Simulation summary

r²SCAN+rVV10 predicts that Pca21 Bi2MoO6(100) on P-4m2 AlGaAs2(112) [zincblende (110)] has a work of separation of 1.14 J/m², a shortest distance across of 1.79 Å and an interface dipole of -0.41 eV.